First-principles data

r2SCAN+rVV10 run on ordered W₀.₂₅Mo₀.₇₅SeTe in No. 25, Fe-for-Mo substitution (site 3 of 3), 1 in 6 finished: ΔE_sub = 2.2 eV
r²SCAN run on Au2 Rh1 Sr8 in No. 12, Cu-for-Au substitution, 1 in 6 finished: ΔE_sub = 1.9 eV
r2SCAN+rVV10 run on wolframite-type magnesium molybdate in No. 13, Pb-for-Mo substitution, 1 in 4 finished: ΔE_sub = 8.9 eV
PET-OMAD-S (machine-learned potential) run on Mg1 Pt2 Sr1 Zn1 in No. 119, La-for-Sr substitution, 1 in 5 finished: ΔE_sub = -0.7 eV
SevenNet-l3i5 (machine-learned potential) run on kesterite-type CZGeS, Se-for-Cu substitution (site 2 of 2), 1 in 8 (remark: doubtful: the cells may differ in a second way, such as a distortion that only some of them made, so their differences needn't come from the stated change) finished: ΔE_sub = 2.1 eV
r²SCAN run on pyrite-type GeN₂ in No. 205, Br-for-Ge substitution, 1 in 8 finished: ΔE_sub = 8.4 eV
rev-vdW-DF2 run on Pd3 Se4 in No. 166, S-for-Se substitution (site 1 of 2), 1 in 16 (remark: doubtful: it includes the strain energy of another functional's geometry) finished: ΔE_sub = -0.1 eV
PET-OMat-S (machine-learned potential) run on HfZr2Ru3 in P4/mmm, W substituting for Hf, 1 in 4 finished: ΔE_sub = 2.5 eV
HSE run on Zn3Ga2Se6 in R3, B substituting for Zn, 1 in 9 (remark: doubtful: it includes the strain energy of another functional's geometry) finished: ΔE_sub = 3.7 eV
MACE-MPA-0 (machine-learned potential) run on Hf1 N5 Y4 in No. 87, B-for-N substitution (next to 2 Hf and 4 Y), 1 in 15 finished: ΔE_sub = 4.0 eV
MACE-MPA-0 (machine-learned potential) run on Sb4Te3 in R-3m, Ni substituting for Sb (3-fold site), 1 in 16 finished: ΔE_sub = 0.9 eV
r²SCAN run on Mo7 Nb1 in No. 166, Zr-for-Nb substitution, 1 in 4 finished: ΔE_sub = 0.3 eV
HSE run on Ca2 Ga1 Ir1 O6 in No. 12, Si-for-Ga substitution, 1 in 4 finished: ΔE_sub = -2.5 eV
GGA-PBEsol run on Ta5Nb2MoC8 in C2/m, Ti substituting for Ta (site 1 of 4), 1 in 10 finished: ΔE_sub = -0.8 eV
GGA-PBEsol run on S5 Sc5 Si1 in No. 12, Lu-for-Sc substitution (site 1 of 3), 1 in 20 finished: ΔE_sub = 0.0 eV
HSE run on Zn3PBrI2 in Pm, Ge substituting for P, 1 in 4 (remark: doubtful: it includes the strain energy of another functional's geometry) finished: ΔE_sub = 2.3 eV
SCAN run on Al1 Pd2 in No. 62, Au-for-Pd substitution (site 2 of 2), 1 in 16 (remark: doubtful: it includes the strain energy of another functional's geometry) finished: ΔE_sub = 0.4 eV
GGA-PBEsol run on indium(II) sulfide (InS) in No. 58, Pb-for-In substitution, 1 in 16 (remark: doubtful) finished: ΔE_sub = 0.7 eV
GGA-PBEsol run on β′-molybdic anhydride, Co-for-Mo substitution (site 1 of 2), 1 in 8 (remark: doubtful: the cell isn't fully relaxed) finished: ΔE_sub = 7.9 eV
TM run on Bi1 K1 Li6 O6 in No. 166, Sb-for-Bi substitution, 1 in 4 (remark: doubtful: it includes the strain energy of another functional's geometry) finished: ΔE_sub = -2.6 eV
r²SCAN run on Al1 As2 In5 P4 in No. 6, Cd-for-Al substitution, 1 in 4 finished: ΔE_sub = 1.7 eV
HSE run on Cr4 Se8 Ti1 in No. 164, As-for-Se substitution (4-fold site), 1 in 16 finished: ΔE_sub = 1.6 eV
HSE run on P1 Pb3 Zr5 in No. 193, Se-for-P substitution, 1 in 4 finished: ΔE_sub = 0.4 eV
GGA-PBEsol run on AuAg2Sn in P4/mmm, Mg substituting for Ag, 1 in 16 (remark: doubtful) finished: ΔE_sub = -0.8 eV